Calculations on monoclinic SnGeTeSe (Cm, #8) (2/2 SL) with PET-MAD-S 1.6 (machine-learned potential) yield a formation energy per atom of -0.20 eV atom⁻¹.
With LDA, we obtain for Zn4SSeTe2 (P4mm) (remark: doubtful: it includes the strain energy of another functional's geometry) a formation energy per atom of -0.25 eV atom⁻¹.
With PBE+D3, we obtain for orthorhombic Sr6SnGeO2 (Pmma, #51) (2/2 SL) a formation energy per atom of -1.50 eV atom⁻¹.
Calculations on monoclinic Sc2AlGaN4 (P2/m, #10) (2/2 SL) with PBE (remark: doubtful: it includes the strain energy of another functional's geometry) yield a formation energy per atom of -1.38 eV atom⁻¹.